DFT results

TASK on r2SCAN+rVV10 geometries run on MoS2 (2H polytype, P63/mmc) containing 7.7×10²⁰ Re atoms per cm³ on 4.17% of its Mo lattice sites, neutral dopants periodically arranged in the layered bulk, cell fixed to the undoped r2SCAN+rVV10 one, spin-orbit interaction omitted (remark: the same calculation in HSE06 missed its lab check; the band edge that is followed isn't the host's outermost in this method) finished: computed energy gap change due to doping, between the band edges of host character = -0.011 eV